First-principles data

Formula, System, Method, log10 of the forward rate constant in s⁻¹ at 200 °C, log10 of the forward rate constant in s⁻¹ at 300 °C, log10 of the forward rate constant in s⁻¹ at 400 °C, "log10 of the reverse rate coefficient in s⁻¹ per surface site at 300 °C, for unit coverages of the reacting species"
HCOO* → HCO* + O* on Rh(100), -, harmonic transition-state theory on RPBE//rev-vdW-DF2, 0.3, 2.4, 3.8, 5.6
decomposition of surface-bound CF3C(O)O to surface-bound CF2C(O)O and F on Ir(111) already carrying 7.8 F adatoms per nm², supercell area of 1.03 nm², harmonic transition-state theory on RPBE//rev-vdW-DF2, -4.8, -1.7, 0.4, 10.3